Calculated properties

Formula; Space group; Method; Remark; Energy of mixing ΔE_mix (reference states: RhCo3 and RhRu3, both in space group P-6m2) [meV/atom]
trigonal Rh3Co7Ru2; #150; DFT-PBE; doubtful: it includes the strain energy of another functional's geometry; 73.06
Rh3Co4Ru5; C2; DFT-PBE; doubtful: it includes the strain energy of another functional's geometry; 65.16